First-principles data

- monoclinic sodium hydroxide, +3% strain along [010], no Poisson relaxation: HSE06 computed VBM–CBM gap 4.73 eV
- Lu2CrAl3 (P63/mmc): PBE heat of formation -0.36 eV per atom
- TaNbCN (P3m1): TPSS N(E) within ~0.4 eV of E$_F$ 0.497 states/eV per atom
- HfTi$_2$GeO$_8$ (Cm): vdW-DF2 computed VBM–CBM gap 2.24 eV
- Pb2ZrTiO6 (Pmm2): LDA (remark: doubtful: it includes the strain energy of another functional's geometry) heat of formation -2.70 eV per atom
- LaScTa2O8 (Cm), -1.5% isotropic strain within the (001) plane: PBEsol longest center-to-vertex distance in the Ta coordination polyhedron 2.157 Å, lattice strain perpendicular to the (001) planes 1.012 %
- cadmium zinc indium oxide CdZn$_2$In$_2$O$_6$ (R3m): PBE reciprocal of the direction-averaged inverse hole effective mass 1.177 m_0
- calcium titanium chromium oxide CaTi$_2$CrO$_7$ (P2$_1$/m): r2SCAN max. atomic spin moment m$_s$ 2.090 Bohr magnetons
- Ag-Co-Sn compound Ag$_2$CoSn (Pm): PBEsol D$_{calc}$ 9.969 g cm⁻³, mean nearest-neighbor separation 2.643 Å, cell length a 4.931 Å, cell length b 4.575 Å, lattice parameter c 5.809 Å, interaxial angle β in the conventional cell 90.50 deg
- MoReS4, sheet, +1% biaxial strain in its plane: PBE+SOC N(E) within ~0.2 eV of E$_F$ 0.586 states/eV per atom
- cesium rubidium lead iodide CsRbPb$_2$I$_6$ (P4/mmm): PBEsol heat of formation -1.14 eV per atom
- molybdenum tungsten selenide MoWSe$_4$ (P$\bar{3}$m1), -1.2% [11$\bar{2}$0] uniaxial strain: MACE-MPA-0+D3(BJ) (machine-learned potential) mean atomic volume 20.3 Å^3/atom
- CsPbIClBr (Pmmm), +1.5% shear strain between [010] and [100]: MACE-MPA-0 (machine-learned potential) energy difference ΔE with respect to the unstrained lattice 0.197 meV/atom, shear stress τ 0.094 GPa
- rhenium niobium molybdenum sulfide ReNbMo$_2$S$_8$ (P$\bar{6}$m2): PBE+D3(BJ) net spin moment 0.03 Bohr magnetons per atom
- hafnium oxide (P4$_2$/nmc): GW (G₀W₀@LDA) computed VBM–CBM gap 6.45 eV; vs experiment: HfO2 (phase not stated): band gap 5.9 eV
- tin bismuth scandium selenide SnBiScSe$_4$, 2D sheet: PBE (remark: doubtful) IP 6.06 eV
- Mn-Co-Pd compound MnCoPd$_2$ (Pmmm), +0.5% [001] uniaxial strain: PBE longest center-to-vertex distance in the Mn coordination polyhedron 2.769 Å, average lateral strain -0.134 %
- TaNbSb$_2$O$_{10}$ (Pm): GLLB-SC reciprocal of the direction-averaged inverse hole effective mass 2.691 m_0
- LaTiNO$_2$ (Pmma): r2SCAN m$_e$* 0.50 m_0
- magnesium cadmium zinc oxide Mg$_2$CdZnO$_4$ (Pm), biaxial ε$_∥$ = +2%, (001) plane: PBEsol longest center-to-vertex distance in the Mg coordination polyhedron 2.028 Å, lattice strain perpendicular to the (001) planes -2.184 %
- WMo$_3$S$_6$Se$_2$ (Pm), -1% [010] uniaxial strain: GLLB-SC (remark: doubtful) m$_e$* 0.71 m_0
- potassium copper hydride KCuH$_3$ (I4/mcm): r2SCAN mean atomic volume 11.7 Å^3/atom
- Na$_2$HCl (R$\bar{3}$m), biaxial ε$_∥$ = +0.5%, (10$\bar{1}$0) plane: PBE lattice strain perpendicular to the (10$\bar{1}$0) planes -0.381 %
- CSi3 (R3m), +1.2% biaxial strain in the (0001) plane: GFN1-xTB (tight binding) mean atomic volume 16.6 Å^3/atom